First-principles data

Q: What does r2SCAN meta-GGA give for Pd on Hf's site in monoclinic HfO2 in P21/c (net spin 1 μB at charge -3 and 0 μB at charge -4) (remark: it has rearranged away from the named sites; a lower electronic state was found; such energies were too low in their lab check)?
A: The E_opt (vertical), electron photoionization to the conduction band from charge -4 is 2.50 eV.

Q: What does HSE06 hybrid DFT give for the point defect F_O in alpha-quartz silicon dioxide in P3₂21 (spin-polarized, total moment 0 μB at charge state +1 and 1 μB at charge state 0) (remark: one charge is never the lowest (negative U); such energies were too low in their lab check)?
A: The E_opt (vertical), electron photoionization to the conduction band from charge 0 is 5.57 eV and the vertical transition energy for radiative hole capture, initial charge state 0 is 2.25 eV.

Q: What does r2SCAN meta-GGA give for the point defect Ir_Si in β-trisilicon tetranitride (spin-polarized, total moment 1 μB at charge state -4 and 0 μB at charge state -5) (remark: an unsure charge correction; such energies were too low in their lab check)?
A: The E_opt (vertical), electron photoionization to the conduction band from charge -5 is 0.93 eV and the vertical transition energy for radiative hole capture, initial charge state -5 is 4.05 eV.

Q: What does HSE06 hybrid DFT give for Mg on Ga's site in beta-Ga2O3 in C2/m (on the Ga site with 6 O neighbours at a mean 2.00 Å, net spin 1 μB at charge 0 and 0 μB at charge -1) (remark: the host also self-traps holes; this level is far from its measurements; such energies were too low in their lab check)?
A: The E_abs for hole photoemission to the valence band from q = 0 (vertical) is 2.14 eV.

Task: estimate the r2SCAN meta-GGA result for the point defect Gaᵢ in monoclinic indium gallium zinc oxide in P2/m (ordered cations, spin moment of 0 μB in the +3 charge state and 1 μB in the +2 charge state, with the +3 state in a metastable geometry) (remark: the same atoms are lower as another defect; one charge is never the lowest (negative U); such energies were too low in their lab check).
Answer: E_opt (vertical), electron photoionization to the conduction band from charge +2 1.05 eV and vertical transition energy for radiative hole capture, initial charge state +2 0.74 eV

Task: estimate the r2SCAN meta-GGA result for the point defect Irᵢ in gallium(III) nitride (spin-polarized, total moment 0 μB at charge state +1 and 1 μB at charge state 0) (remark: a lower electronic state was found; such energies were too low in their lab check).
Answer: E_opt (vertical), electron photoionization to the conduction band from charge 0 1.88 eV and vertical transition energy for radiative hole capture, initial charge state 0 0.49 eV

Q: What does HSE06 hybrid DFT give for the point defect Ge_Zr in monoclinic zirconium oxide (spin-polarized, total moment 1 μB at charge state +1 and 0 μB at charge state 0) (remark: the host also self-traps holes; such energies were too low in their lab check)?
A: The E_abs for hole photoemission to the valence band from q = +1 (vertical) is 1.85 eV.

Q: What does HSE06 hybrid DFT give for the point defect Al_La in hexagonal lanthanum(III) oxide in P3̄m1 (spin-polarized, total moment 1 μB at charge state +1 and 0 μB at charge state 0) (remark: the host also self-traps holes; such energies were too low in their lab check)?
A: The E_abs for hole photoemission to the valence band from q = +1 (vertical) is 1.88 eV.

Q: What does r2SCAN meta-GGA give for the point defect P_Al in α-aluminium oxide in R3̄c (spin-polarized, total moment 1 μB at charge state -3 and 0 μB at charge state -4) (remark: one charge is never the lowest (negative U); an unsure charge correction; such energies were too low in their lab check)?
A: The E_opt (vertical), electron photoionization to the conduction band from charge -4 is 2.50 eV and the vertical transition energy for radiative hole capture, initial charge state -4 is 4.65 eV.

Task: estimate the DD-r2SCAN result for Se on C's site in 4H-SiC in P63mc (on the hexagonal site of C, net spin 0 μB at charge +2 and 1 μB at charge +1) (remark: such values missed their lab check).
Answer: E_opt (vertical), electron photoionization to the conduction band from charge +1 1.64 eV and vertical transition energy for radiative hole capture, initial charge state +1 1.86 eV